Benchmark for α-FeP4 (P21/c)

Density. Calculations give 4.15 g/cm³ with r2SCAN meta-GGA. In the lab it is 4.133 g/cm³ (monoclinic) and 4.13 g/cm³ (monoclinic, 298 K, X-ray density).

Band gap. Calculations give 1.55 eV with PBEsol with ACBN0's U's, on the r2SCAN structure, 1.69 eV with DD-r2SCANH, on the r2SCAN structure, 0.90 eV with GGA-PBEsol, 1.23 eV with r2SCAN+rVV10, 1.21 eV with PBE+U, 1.48 eV with mBJ, on the r2SCAN structure, 2.67 eV with PBE0, 0.90 eV with optB86b-vdW, 1.25 eV with r2SCAN+D3, 1.28 eV with GW (G0W0 from r2SCAN), 2.04 eV with HSE06 hybrid DFT, 1.13 eV with PBEsol-1/2, on the r2SCAN structure, 0.88 eV with GGA-PBE and 0.94 eV with PBE+D3. Measurements give 0.32 eV (monoclinic, 300 K, thermal gap, twice the resistivity activation energy, resistivity vs temperature).